Simulation summary

| crystal | symmetry | case | theory | remark | surface energy σ [J/m^2] |
|---|---|---|---|---|---|
| MnCo5Ga6 intermetallic | No. 71 | (001) surface plane, 6.0 Å thick film | DFT-PBEsol | - | 1.67 |
| GdPd2In | Fm-3m | (110) surface, 9.5 Å film | HISS | doubtful: it includes the strain energy of another functional's geometry | 0.91 |